Computed values

## sapphire (Al2O3), Fe(i), charge +1, spin 3/2, about Ci symmetry, nucleus: Al with 6 O at 1.83 to 2.03 Å, 2.82 Å from the atom with the most spin, mean of 2 alike
HSE06 hybrid DFT results
remark: the isotropic part lacks core polarization
²⁷Al principal hyperfine constant A_ii (smallest in magnitude): -0.54 MHz
²⁷Al principal hyperfine constant A_ii (middle in magnitude): -0.61 MHz
largest-magnitude principal value of the ²⁷Al hyperfine tensor: 1.88 MHz

## w-AlN, P(Al), charge -3, spin 1/2, about C1 symmetry, nucleus: Al with 4 N at 1.86 to 1.96 Å and 1 P at 2.43 Å, 2.43 Å from the atom with the most spin
HSE06 hybrid DFT results
remark: this charge is never the stable one; the isotropic part lacks core polarization
²⁷Al principal hyperfine constant A_ii (smallest in magnitude): 20.0 MHz
²⁷Al principal hyperfine constant A_ii (middle in magnitude): 20.1 MHz
largest-magnitude principal value of the ²⁷Al hyperfine tensor: 47.1 MHz